Computed values

monoclinic zirconium(IV) oxide, Zr self-interstitial, total magnetization (μB): 0 for q = +2, 1 for q = +1
functional: HISS
generalised configuration coordinate offset ΔQ between the +2 and +1 charge states: 1.83 amu^½ Å
largest shift in atomic position between the relaxed +2 and +1 charge states: 0.12 angstrom